MACE-MPA-0 (machine-learned potential) gives the (111) surface of La6CSb2 in Fm-3m (5.8 Å film) a surface energy of 0.40 J/m².
DFT-HSE06 gives the (11-20) face of Rb2LiAlF6 in P-3m1 (thickness t = 11.7 Å) a theoretical smallest direct gap of 7.447 eV.
DFT-HSE06 predicts that a neutral Y antisite on the Sc site (next to 12 Sc) in YSc4 in I4/mmm (25-atom supercell, Y-rich conditions) (remark: doubtful: it includes the strain energy of another functional's geometry) has a defect formation energy of 0.22 eV.
r²SCAN+rVV10 predicts that a neutral Nb-on-Pd antisite in NbFe4Pd in F-43m (24-atom cell, from the pure elements) has a defect formation energy of 0.47 eV.
DFT-PBEsol gives the (110) surface of CsIF in I4/mmm (6.2 Å film) a surface energy of 0.06 J/m².
r²SCAN+SOC predicts that Y2ScRh3 in Cmmm (remark: doubtful: it includes the strain energy of another functional's geometry) has an energy of formation of -0.93 eV per atom.
DFT-r2SCAN predicts that Ru incorporated on the Mn sublattice in a sheet of Mn2NiO8 (1 of 6 replaced) (remark: doubtful) has a work function of 7.16 eV.
DFT-r2SCAN gives the (1 0 0) face of Ba2HfSe4 in I4/mmm (thickness t = 12.8 Å) an electron affinity of 3.57 eV.
DFT-r2SCAN gives Pd incorporated on the Ni sublattice in Ni6CuIn5 in P-6m2 (1 of 18 replaced) a lattice constant a of 5.186 Å, a lattice constant c of 8.516 Å, a mean distance from the doped site to its 10 nearest neighbours of 2.659 Å and a change in volume per atom of 1.202 %.
r²SCAN+rVV10 gives IrNiO4 in I4_1md a density of states within about 0.4 eV of the Fermi level of 0.447 states/eV per atom, a spin polarisation near the Fermi level of 16.04 % and a largest spin moment on one atom of 1.076 μB.
DFT-r2SCAN gives a neutral Al antisite on the Zn site in Y3Zn2Al7 in R-3m (supercell size: 48 atoms) (remark: doubtful) a density of states within about 0.4 eV of the Fermi level of 0.328 states/eV per atom.
Measurements on ZnGeN2 (Pna21) find a band gap of 3.4 eV (direct). WC gives beta-NaFeO2-type ZnGeN2 a theoretical widest gap near the Fermi level of 1.933 eV and a theoretical gap between filled and empty levels of 1.933 eV.
DFT-PBEsol gives Nb substituting for Mn (next to 7 Al and 5 Mn) in gamma2-Mn5Al8 in R3m (1 in 10) (remark: doubtful) a density of states within about 0.4 eV of the Fermi level of 0.669 states/eV per atom, a spin polarisation near the Fermi level of -7.11 %, a net spin moment of the cell of 1.847 μB and a largest spin moment on one atom of 1.444 μB.
HISS gives the (10-11) face of Y4Pd2Ag in R-3m (thickness t = 12.6 Å) (remark: doubtful: it includes the strain energy of another functional's geometry) a surface energy of 1.08 J/m².
DFT-HSE06 predicts that a neutral vacancy on the P sublattice (site 1 of 4) in ordered Ta0.75Nb0.25P in Pmm2 (supercell size: 32 atoms) has a density of states within about 0.4 eV of the Fermi level of 0.220 states/eV per atom.
r²SCAN+rVV10 predicts that Te incorporated on the Se sublattice (site 2 of 5) in ordered NbMoS1.5Se2.5 in P3m1 (1 of 15 replaced) has a density of states within about 0.4 eV of the Fermi level of 0.418 states/eV per atom.
DFT-PBEsol gives the (0 0 1) face of Mn6FeCo5 in Immm (thickness t = 17.8 Å) a mean distance to the nearest neighbour of 2.389 Å, a distance between the film's outermost nuclei of 15.94 Å and a shortest distance between two atoms of 2.299 Å.
AM05 gives Sr16Cu15Pd in P-6m2 a density of states within about 0.4 eV of the Fermi level of 0.513 states/eV per atom.
DFT (LDA) gives a neutral Mo vacancy in WMoSe4 in R3m (24-atom cell, from the pure elements) (remark: doubtful: it includes the strain energy of another functional's geometry) a defect formation energy of 5.20 eV.
LAK predicts that ordered Ba0.25Ca0.75Zr0.5Ti0.5O3 in R3m has a theoretical band gap of 3.21 eV.
DFT-PBEsol gives In incorporated on the Mg sublattice in ordered Mg0.5Zn1.5Ga in Immm (1 of 6 replaced) a substitution energy of 0.90 eV.
DFT-PBEsol predicts that NaLiMnBr2Cl2 in Pm has a net moment of 0.71 μB per atom.
vdW-DF3-opt1 gives the (1 0 0) face of Ag4Al7 in C2/m (thickness t = 9.1 Å) a density of states within about 0.2 eV of the Fermi level of 0.312 states/eV per atom.
MS-B86bl gives Nb incorporated on the Ti sublattice in TiAl3 in C2/m (1 of 9 replaced) a density of states within about 0.4 eV of the Fermi level of 0.511 states/eV per atom.